DFT results

formula & system & method & remark & integrated absorption intensity A gained per cell, as for one IR line of equal height [km/mol] \\
\hline
amorphous SiO2 with 4.1 OH per nm² & gain peak (mostly the O-H stretch of hydrogen-bonded OH bonded to Si) in the infrared difference spectrum (after less before, reacting groups only, field normal to the surface, 20 cm-1 line width) of the step O-H* + SiMe3Cl → O-SiMe2Cl* + CH4, 1.5 nm² cell & r2SCAN+rVV10 & not checked against measurements; one small patch, and a learned potential made the glass; the product may have lower forms & 12 \\
Si(001)-(2×1) slab with the remaining surface sites passivated by hydrogen & gain peak (mostly the symmetric Si-H stretch of SiH3 bonded to Ge) in the infrared difference spectrum (after less before, reacting groups only, field normal to the surface, 20 cm-1 line width) of the step SiH4(g) → SiH3* + H* (at the two atoms of one dimer (bare Si and bare Ge)), 2.4 nm² supercell & r2SCAN+rVV10 & not checked against measurements; the product may have lower forms & 26 \\